Computed values

Sn3RbAs3 (space group #62) was studied in r²SCAN+rVV10, where its field gradient Vzz (Rb) equals -2.45 ×10²¹ V/m², its field gradient's asymmetry (Rb) equals 0.34, its quadrupole coupling size (Rb) equals 7.92 MHz and its highest NQR line (Rb) equals 4.04 MHz. NH4VO(PO4)·H2O (space group #4) was studied in r²SCAN+U+rVV10, where its mean spins with what they induce (V) equals 1 μB. Within r²SCAN, Ni14MgY3 (space group #160) is found to have a mean Bader charge (Y) of 1.67 e, a mean Bader charge (Mg) of 1.56 e and a mean Bader charge (Ni) of -0.47 e. NbRb3PoSe3 (space group #160) was studied in HSE06, where its calculated band gap equals 2.44 eV. Within r²SCAN, Mo2EuNaO8 (space group #82) is found to have an electrons per atom (filled shells, O 2p) of 4.8 and a band centre from the valence band top (filled shells, O 2p) of -2.14 eV. Within r²SCAN, Ba2Pd4CuSb3 (space group P-4m2) is found to have a reflectance (450 nm) of 32 %, a reflectance (550 nm) of 44 %, a reflectance (633 nm) of 47 % and a reflectance (650 nm) of 47 %. Within r²SCAN, MnCu3S4 (space group #215) is found to have a field gradient Vzz (Cu) of -0.92 ×10²¹ V/m², a field gradient's asymmetry (Cu) of 0.06, a quadrupole coupling size (Cu) of 4.90 MHz, a highest NQR line (Cu) of 2.45 MHz, a field gradient Vzz (Mn) of -0.095 ×10²¹ V/m² and a field gradient's asymmetry (Mn) of 0.00. Within r²SCAN+rVV10 shifted to the HSE06 gap, ScTaS4 (space group C2/m) is found to have a calculated onset above band gap of 0.03 eV, an onset of direct absorption at 10 per μm of 2.05 eV, a direct absorption at 589 nm of 16 per μm and an efficiency of an ideal solar cell 0.5 μm thick by direct absorption of 20.3 %. Within r²SCAN+rVV10, CuSrSbTe3 (space group #11) is found to have a gap slope with pressure of 64.6 meV/GPa, a calculated gap slope with log volume of -2.44 eV, a calculated least direct gap slope with log volume of -2.67 eV and a hydrostatic bulk modulus of 37.8 GPa. Mo2O5 (space group #59) was studied in r²SCAN+U+rVV10 shifted to the HSE06 gap, where its refractive index at 589 nm (along a) equals 2.78, its refractive index at 589 nm (along b) equals 2.97 and its refractive index at 589 nm (along c) equals 2.52. RhLi4H4 (space group #87) was studied in r²SCAN, where its mean Bader basin volume (Li) equals 3.5 Å³, its mean Bader basin volume (Rh) equals 27.1 Å³ and its mean Bader basin volume (H) equals 9.6 Å³. Cs6O2BrCl (space group #146) was studied in r²SCAN+SOC, where its valence spin splitting equals 10 meV, its valence spin splitting coefficient α equals 0.13 eV Å and its conduction spin splitting equals 0.00 meV. Within r²SCAN, Hg7Rb2 (space group #164) is found to have an electrons per atom (filled shells, Rb 4p) of 6.0, a band centre from the Fermi level (filled shells, Rb 4p) of -12.66 eV, an electrons per atom (filled shells, Hg 5d) of 10 and a band centre from the Fermi level (filled shells, Hg 5d) of -7.41 eV. HfAl2Sr3O9 (space group #164) was studied in r²SCAN, where its unscreened plasma energy of free electrons equals 1.88 eV, its least unscreened plasma energy over polarisations equals 1.62 eV, its lowest plasmon equals 1.43 eV, its width of clear window above plasmon equals 5.03 eV, its sunlight absorbed by an opaque piece equals 71 % and its daylight through a 10 nm film equals 95 %. Within r²SCAN, Mg2ScSb (space group #123) is found to have a colour CIELAB (L*) of 73, a colour CIELAB (a*) of -1, a colour CIELAB (b*) of 1 and a colour CIELAB (C*) of 1. ZrNaRb2OF5 (space group #107) was studied in r²SCAN, where its nearest neighbours (Zr–O) equals 1.85 Å, its nearest neighbours (Zr–F) equals 2.07 Å, its nearest neighbours (Na–F) equals 2.28 Å and its nearest neighbours (Rb–F) equals 3.01 Å.